We ran PET-OMAD-S (machine-learned potential) on Au6In intermetallic in C2/m, No. 12 and found that its atomic volume is 17.4 Å³ per atom.
When CaCdSe2 (calcium cadmium selenide) in P4/mmm, No. 123 is calculated with MACE-MPA-0 (machine-learned potential), the frequency of the lowest Γ-point optical mode (negative values denote imaginary frequencies) is 30.19 cm-1.
We ran r2SCAN on ZnHg3S3Te in Pmn21, No. 31 and found that its enthalpy of formation is -0.36 eV per atom.
We ran r²SCAN+rVV10 on Sn2O3 (tin oxide) in R-3, No. 148 (+2.4% (0001) biaxial strain, out-of-plane dimension fixed) and found that its frequency of the lowest Γ-point optical mode (negative values denote imaginary frequencies) is 113.5 cm-1.
We ran r2SCAN on MgPtPdAl intermetallic in F-43m, No. 216 and found that its enthalpy of formation is -0.93 eV per atom.
We ran HSE06 on Sn2GePb5 in Pm, No. 6 (under biaxial strain of +3% in the (001) plane) and found that its computed VBM–CBM gap is 0.00 eV.
We ran r2SCAN on LaSb2O4Br in P4/mmm, No. 123 and found that its frequency of the lowest Γ-point optical mode (negative values denote imaginary frequencies) is 20.23 cm-1.
When MgGeN2 in R3m is calculated with AM05, the atomic volume is 12.3 Å³ per atom.
We ran r2SCAN on Ti3NbC3N in Amm2 and found that its electronic density of states near the Fermi level (within about 0.2 eV) is 0.320 states/eV per atom.
When B2 BaTe (under biaxial strain of -1.5% in the (001) plane) is calculated with vdW-DF-cx, the computed VBM–CBM gap is 0.68 eV.
We ran HSE06 on HfPd5Zn in P4/mmm and found that its computed VBM–CBM gap is 0.00 eV.
When Ca2La4Ge2ON in I4/mmm, No. 139 is calculated with PBEsol, the atomic volume is 23.1 Å³ per atom.
We ran LDA on SrInO6I in P312 (remark: doubtful: it includes the strain energy of another functional's geometry) and found that its enthalpy of formation is -1.81 eV per atom.
When Hf3ZrPd2 intermetallic in P4mm, No. 99 is calculated with r²SCAN+rVV10, the electronic density of states near the Fermi level (within about 0.2 eV) is 0.614 states/eV per atom.
When RbZnSb (rubidium zinc antimonide) in P-6m2, No. 187 is calculated with r2SCAN, the atomic volume is 33.8 Å³ per atom.
We ran PET-OMat-S (machine-learned potential) on MgGeP2 in P-4m2 (-1% uniaxial strain along [100]) (remark: without LO-TO splitting) and found that its maximum zone-center phonon frequency (no LO-TO splitting) is 374 cm-1.
We ran PBEsol on HSE06 bands+SOC on TeSe2 in C2, No. 5 and found that its 300 K electron mobility averaged over x, y and z is 607.4 cm²/Vs and its one-third of the trace of the hole mobility tensor at 300 K is 123.2 cm²/Vs.
We ran PBEsol on Pd2Al intermetallic in I4/mmm, No. 139 and found that its resistivity ρ at 300 K is 5.2 micro-ohm cm.
When Ir3Co intermetallic in Pm-3m, No. 221 is calculated with PBEsol, the atomic volume is 13.1 Å³ per atom.
We ran HISS on In3AlAsSb3 in R3m, No. 160 and found that its atomic volume is 31.3 Å³ per atom.
We ran mBEEF on VRh3Ga2 in P4/mmm and found that its atomic volume is 13.4 Å³ per atom.
When NiCu3Ag2 intermetallic in P-3m1, No. 164 (-1% [0001] uniaxial strain) is calculated with LDA, the electronic density of states near the Fermi level (within about 0.2 eV) is 0.473 states/eV per atom.
We ran PBEsol on Zn3Al5 intermetallic in R-3m, No. 166 and found that its frequency of the lowest Γ-point optical mode (negative values denote imaginary frequencies) is 77.51 cm-1, its phonon-limited basal-plane resistivity at 300 K is 5.140 micro-ohm cm, its phonon-limited resistivity along the c axis at 300 K is 4.519 micro-ohm cm, its λe-ph is 0.497 and its mean free path of electrons at 300 K is 13.52 nm.
We ran PET-OMAD-S+D3(BJ) (machine-learned potential) on ZrSnPtS6 (zirconium tin platinum sulfide) in P3m1, No. 156 (remark: doubtful: it relaxed to a cell whose proportions differ from the given one's by over 8%) and found that its Voigt–Reuss–Hill shear modulus is 33.24 GPa, its Young's modulus (Voigt–Reuss–Hill average) is 83.36 GPa, its elastic constant C11 is 151.9 GPa, its elastic constant C12 is 45.35 GPa, its elastic constant C13 is 29.40 GPa and its elastic constant C33 is 57.88 GPa.